When the reaction Ru(tmm)(CO)3* → Ru(tmm)(CO)2* + CO* on Ru(0001) precovered with 7.5 NH per nm² (1.59 nm² cell, tmm: trimethylenemethane) is calculated with harmonic transition-state theory on rev-vdW-DF2 (remark: this method missed its lab check on clean surfaces' barriers; the barrier may be too high, as the path starts above the reactants' lowest state; an earlier saddle may be higher; may be too fast, as any rise to the separated fragments isn't counted), the lg(k_fwd/s⁻¹) at 200 °C is 6.9, the lg(k_fwd/s⁻¹) at 300 °C is 8.1, the lg(k_fwd/s⁻¹) at 400 °C is 9.0 and the log10(reaction probability per collision from the gas) at 300 °C, site blocking by the layer ignored is 0.0.
We ran r2SCAN on the Σ31 (651)[-111] symmetric tilt grain boundary in CsCl-type IrAl (remark: not checked against measurements) and found that its interfacial energy of the grain boundary is 1.293 J m-2 and its area-normalised excess volume is 0.37 Å.
We ran rev-vdW-DF2 on the reaction C2H6* → 2 CH3* on Mo/N-terminated β-Mo2N(001) (remark: this method missed its lab check) and found that its intrinsic activation energy of the surface step, from the adsorbed reactant is 2.34 eV and its TS energy vs. gas-phase reactant is 2.01 eV.
When a layer of adsorbed acetylacetonate ligands on the Al/Ni-terminated NiAl(110) surface (1.64 nm² cell, acac: acetylacetonate) is calculated with RPBE//rev-vdW-DF2 (remark: not checked against measurements; the surface itself rearranges; at best metastable in rev-vdW-DF2; may be far too high, as forms that rebuild the surface were set aside), the adlayer energy of formation normalized per adsorbate, 4.9 adsorbates per nm², reference gases CH4, H2O and H2 is 7.59 eV.
When an In atom (bonded to 5 O; to 4 O without the defect; 3.29 Å from the defect) at interstitial H (charge +1; as a hydroxyl; nearest metals In at 2.6 Å, In at 2.8 Å, In at 2.9 Å, In at 3.2 Å and In at 3.3 Å) in glassy In2O3 is calculated with r2SCAN (remark: such values missed their lab check, which had only other elements; a learned potential made the glass; the sign means little, as η is near 1), the ¹¹⁵In quadrupolar coupling constant C_Q is 171 MHz and the asymmetry parameter of the nuclear quadrupole interaction is 0.94.
We ran r2SCAN on a pair made of B at a substitutional site and Cr at an interstitial site in diamond cubic silicon (minimum-energy configuration at every charge state) and found that its defect relaxation volume in charge state +1 at EF = E_VBM is -9.4 Å³, its V_rel (q = +1, EF = CBM) is -12.2 Å³, its lowest (most negative or least positive) strain derivative of the formation energy among defect orientations, (001) biaxial tension, charge state +1, Fermi level at the valence band maximum is 39 meV/%, its (dE_f/dε_∥)_max over orientations, (001) biaxial strain, tension positive, q = +1, EF = E_VBM is 88 meV/%, its rate of change of the formation energy with uniaxial-stress tensile strain along [110], q = +1, Fermi energy at the valence band edge, lowest value over orientations is 4 meV/% and its maximum strain derivative of the defect formation energy over orientations, uniaxial tension along [110], charge state +1, Fermi level at the VBM is 53 meV/%.
We ran B2GP-PLYP-D3(BJ)//ωB97X-D3(BJ) on the gas-phase dissociation Ru(CO)4(thf) → Ru(CO)3(thf) + CO (thf: tetrahydrofuran) (remark: not checked against measurements) and found that its bond dissociation energy at 0 K is 1.08 eV.
We ran r2SCAN-D4//ωB97X-D3(BJ) on the gas-phase ion-pair formation e⁻ + SnMe2(NH2) → SnMe2⁺ + NH2⁻ + e⁻ (remark: not checked against measurements) and found that its thermochemical threshold Eth(0 K) is 9.16 eV.
We ran DD-r2SCAN on Co replacing Si in zinc blende SiGe [#216] (ordered phase of the alloy, minimum-energy defect configuration at each q) (remark: not checked against measurements) and found that its minimum principal component of the elastic dipole tensor for q = 0 (positive = expansive) is -3.7 eV, its middle principal value of the elastic dipole tensor Pij at q = 0 (positive = expands the crystal) is -3.7 eV and its highest principal component of the elastic dipole tensor, P_max (charge state 0, positive for expansion of the host) is 3.6 eV.
We ran ωB97M-V/SMD//B3LYP-D4 on the second transition state in the aqueous oxidation of the Si-Si bond of Si(OH)3-SiH3 (a cluster model of silicon) by H2O2 with HF (3 further explicit waters, etchant at 1 mol/L, its parts already together, multistep oxidation; at this point: Si-O forms, Si-Si breaks, O-O breaks and 2 H transfers) and found that its Si(central)–Si(leaving) Wiberg index is 0.63, its IAO net charge q(Si) of the central atom is 1.63 e and its IAO charge on the leaving Si is 0.31 e.
We ran HSE06 on r2SCAN geometries on an In atom (bonded to 5 O; to 6 O without the defect; 2.45 Å from the defect) at an O vacancy holding one H (charge +1; as H on metal; the missing O was bonded to 1 In, 1 Ga and 2 Zn; nearest metals Ga at 1.9 Å, Zn at 2.3 Å, Zn at 2.4 Å, In at 2.5 Å and Zn at 3.2 Å) in glassy InGaZnO4 (remark: such values missed their lab check, which had only other elements; a learned potential made the glass) and found that its ¹¹⁵In quadrupolar coupling constant C_Q is -273 MHz.
We ran transition-state theory on HSE06-D3(BJ)//r2SCAN+rVV10 on dicarbonyl(cyclopentadienyl)(ethyl)ruthenium adsorbed on hydroxylated m-ZrO2(-111) surface (4.5 bridging OH/nm²) (slab cell with a surface area of 1.33 nm²) (remark: not checked against measurements) and found that its Arrhenius parameter Ea of molecular desorption at 250 °C is 0.93 eV, its log10 of the rate constant for non-dissociative desorption in s⁻¹ at 150 °C is 7.5, its log10 of the rate constant for non-dissociative desorption in s⁻¹ at 250 °C is 9.7, its log10 of the rate constant for non-dissociative desorption in s⁻¹ at 350 °C is 11.1 and its log10 of the rate constant for non-dissociative desorption in s⁻¹ at 450 °C is 12.1.
When Ca/Si co-doped zinc-blende AlN (12.5% Ca and 12.5% Si, as fractions of cation sites) (σ = 0, single SQS configuration, Al36Ca6Si6N48) is calculated with LDA (remark: not checked against measurements), the energy relative to the wurtzite phase is 26.5 meV per formula unit.
We ran r2SCAN+rVV10 on a coherent epitaxial Ru film on Mo(100) (1 ML) (remark: the slab's magnetism may be an artefact) and found that its work function Φ is 4.43 eV, its nearest-neighbor distance from the first layer to substrate Mo is 2.53 Å, its first-layer Bader charge per atom is -0.62 e, its top-layer spin magnetic moment per atom (Hirshfeld, absolute value) is 0.00 Bohr magnetons and its d-band center of the top layer relative to the Fermi level is -1.56 eV.
We ran r2SCAN-D4/SMD//B3LYP-D4 on the aqueous SiH(GeH3)(SiH3)-GeH3 + OH⁻ reaction (Si–Ge cleavage, SiGe cluster model) (1 M etchant, +3 explicit H2O, direct reaction, no adduct formed) (remark: this method missed its lab check; ωB97M-V's barriers for Ge and SiGe are far above those from measured etch rates) and found that its ΔG‡ at 25 °C (maximum rise in G from the reactants or any prior minimum) is 66.8 kJ/mol and its log10 of the reaction rate per bond in 1/s from the Eyring equation at 25 °C with 1 M etchant is 1.1.
When the reaction O-H* + Ta(NMe2)5 → O-Ta(NMe2)4* + HNMe2 (Ta(NMe2)5 = pentakis(dimethylamido)tantalum) on amorphous HfO2 surface with an OH density of 6.7 nm⁻² (A = 1.19 nm², P = 10 Pa) is calculated with transition-state theory on optB88-vdW//r2SCAN+rVV10 (remark: r2SCAN+rVV10 missed its lab check on sticking probabilities; a lower, reacted state exists; an upper limit; no saddle was found; one patch of a glass that a learned potential made), the log₁₀ of the net reaction rate per surface site (s⁻¹) at 150 °C, side reactions ignored is 4.1, the log₁₀ of the net reaction rate per surface site (s⁻¹) at 250 °C, side reactions ignored is 4.1, the log₁₀ of the net reaction rate per surface site (s⁻¹) at 350 °C, side reactions ignored is 4.0 and the log₁₀ of the net reaction rate per surface site (s⁻¹) at 450 °C, side reactions ignored is 4.0.
When an ordered monolayer of the thiol C8H18S (R-SH → RS* + ½ H2, R = octyl) on bare Co(0001) is calculated with rev-vdW-DF2 (remark: this kind of calculation missed its lab check), the energetically most favorable coverage on a per-molecule basis (out of 3.81, 4.76 and 5.44) is 5.44 molecules/nm².
When an isolated pair of neutral Se and Cd atoms (lowest electronic state found, relative to the separate atoms) is calculated with scalar-relativistic Hartree-Fock (remark: not checked against measurements), the interaction energy ΔE_int at 2.2 Å is 0.462 eV and the interaction energy ΔE_int at 2.4 Å is -0.276 eV.
We ran DD-PBE0 on HSE06 geometries on Cu on Zn's site next to N on O's site in wurtzite ZnO [P63mc] (charge +2, spin 1, about Cs symmetry, nucleus: Cu with 2 O at 1.85 Å and 1 N at 1.87 Å, part of the defect, 1.87 Å from the atom with the most spin) (remark: transition-metal guests' couplings missed their lab check; the orbital term is left out, and may be large) and found that its b(⁶³Cu) in A∥ = a + 2b is -109 MHz.
When a coherent rutile TiO2/SiO2 multilayer with periodic (110) stacking (3 and 1 cation planes in turn, stress-free, space group Pmma, the ideal rutile cell's axes a ≤ b) is calculated with r2SCAN+rVV10 (remark: this method missed its lab check; functionals give different space groups; undoped rutile TiO2 comes out much too soft), the polar soft-mode frequency ωSM along a is 116 1/cm, the frequency of the b-polarised soft phonon is 116 1/cm, the soft-mode wavenumber along c is 78 1/cm, the fraction of the a-axis ionic permittivity due to the soft mode is 0.13, the fraction of the b-axis ionic permittivity due to the soft mode is 0.13 and the relative weight of the soft mode in the phonon part of the permittivity (E ∥ c) is 0.41.
We ran r2SCAN on CoSi2 (cobalt disilicide) [#225] (cubic fluorite phase, [100] tensile loading, zero lateral and shear stresses) (remark: run without spin, though a magnetic state lies lower at the highest stress; past the first instability in r2SCAN) and found that its interatomic distance for the most elongated Si–Si neighbor pair under 45% tensile strain is 3.852 Å, its interatomic distance for the most elongated Si–Si neighbor pair under 47.5% tensile strain is 3.918 Å, its interatomic distance for the most elongated Si–Si neighbor pair under 50% tensile strain is 3.985 Å, its interatomic distance for the most elongated Si–Si neighbor pair under 52.5% tensile strain is 4.051 Å, its interatomic distance for the most elongated Si–Si neighbor pair under 55% tensile strain is 4.117 Å and its interatomic distance for the most elongated Si–Si neighbor pair under 57.5% tensile strain is 4.184 Å.
When Pt replacing Ga in zinc blende gallium arsenide (q = -1, no scattering by free electrons or holes) is calculated with HSE06 (partly with r2SCAN force constants) + T-matrix and Boltzmann transport (remark: the same calculation in r2SCAN missed its lab check on dopants that give free carriers; the defect's scattering is probably a little low; rough, as its electronic state depends on the k-points; the force constants are rough), the lattice thermal conductivity κL (300 K, 1e17 defects/cm³) is 46.0 W/(m·K), the phonon thermal conductivity at 300 K and a defect density of 1 × 10¹⁸ cm⁻³ is 44.6 W/(m·K), the lattice thermal conductivity κl (300 K, 1e19 defects/cm³) is 36.6 W/(m·K), the κL at 300 K with 1 × 10²⁰ defects/cm³ is 19.5 W/(m·K) and the phononic thermal conductivity at 300 K with 1 × 10²¹ defects per cubic centimetre is 7.08 W/(m·K).
When a peroxide defect (q = +2) formed by hole self-trapping in amorphous In-Ga oxide with In:Ga = 3:1 is calculated with DD-PBE0 (remark: a learned potential made the glass; not checked against measurements, and a related check on crystals missed), the standard deviation of the (+2/0) charge transition level across sites at the top of the valence band is 0.12 eV and the std. dev. over VBM sites of the (+2/0) CTL above the VBM is 0.10 eV.
When the band of the antisymmetric Si-H stretch of SiH3 bonded to O (one mode per cell) at the reacting site before the step O-H* + O-SiH3* → (O)2SiH2* + H2 (earlier: SiH3(NiPr2) binds at O-H and loses NiPr2 as HNiPr2) on a-SiO2 (4.1 OH/nm²) (A_cell = 1.5 nm²) is calculated with PBEsol (remark: not checked against measurements; one small patch, and a learned potential made the glass), the IR intensity per cell from the dynamic dipole normal to the surface is 39 km/mol.
We ran B3LYP-D4/C-PCM with no outer waters on aqueous-phase [Nb(SO4)(OH)3(H2O)2] (distorted octahedral, singlet, ligand bound by 1 sulfuryl O; ligand, in any protonation state: sulfate) and found that its O–H bond length of the H with the most positive partial charge is 0.971 Å, its zero point energy EZP is 276.3 kJ/mol and its CN(Nb) is 6.
We ran ωB97X-D3(BJ) on gaseous YCl3(SMe2) (name: trichloro(dimethyl sulfide)yttrium) and found that its minimum center–ligand bond length r(Y–Cl) is 2.456 Å, its longest center-to-ligand Y–Cl distance is 2.466 Å, its Y–S interatomic distance is 2.736 Å, its smallest Cl–Y–Cl bond angle is 117 °, its largest angle subtended at Y by two Cl atoms is 123 ° and its Cl-Y-S bond angle (min.) is 94 °.
We ran harmonic transition-state theory on rev-vdW-DF2 on the step with initial state CH* and final state C* + H* on W (110) (remark: this method missed its lab check on barriers) and found that its lg(k_fwd/s⁻¹) at 200 °C is 0.6, its lg(k_fwd/s⁻¹) at 300 °C is 2.8, its lg(k_fwd/s⁻¹) at 400 °C is 4.4 and its log10 of the reverse rate constant in s⁻¹ at 300 °C, per site at unit coverages is 3.3.
We ran G0W0@r2SCAN + r2SCAN+rVV10 relaxation energies on C on W's site in 2H-WSe2 [P63/mmc] (remark: not converged with the cell's size; not checked against measurements) and found that its (0/−) level relative to the valence band maximum is 0.69 eV and its (−/2−) level relative to the valence band maximum is 1.13 eV.
When a Zn atom (bonded to 4 O at 1.92 to 2.02 Å) (the higher in coupling of 2 such) in amorphous Ga-Zn-O with Ga:Zn = 1:2 (quenched structure 1, no defects) is calculated with r2SCAN (remark: such values missed their lab check; a learned potential made the glass), the zinc-67 quadrupolar coupling C_Q is 18.3 MHz and the asymmetry parameter of the nuclear quadrupole interaction is 0.56.
We ran scalar-relativistic CCSD(T) on a neutral La atom interacting with a neutral W atom in vacuum (lowest state found, impact parameter b = 0, vs. Ecm) (remark: not checked against measurements; lacks spin-orbit coupling, which matters here; less sure, as one determinant describes the pair poorly) and found that its r_min at 300 eV is 1.008 Å.
We ran r2SCAN+rVV10 on single Mn atom on unsupported 1H-phase MoSe2 monolayer with one substitutional O at an upper-face Se site (remark: not checked against measurements; assumes that the spin changes freely) and found that its crossing barrier from the upper face to the lower face, with the landed adatom as initial state is 2.39 eV and its activation energy for passing through the sheet from below, starting from the landing site is 1.76 eV.
When an isolated pair of neutral Cr and Hg atoms (lowest electronic state found, head-on collision, by centre-of-mass energy) is calculated with scalar-relativistic LDA (remark: not checked against measurements), the r_min at 1 eV is 2.101 Å, the r_min at 3 eV is 1.934 Å, the r_min at 10 eV is 1.686 Å, the r_min at 30 eV is 1.421 Å, the r_min at 100 eV is 1.120 Å and the r_min at 300 eV is 0.876 Å.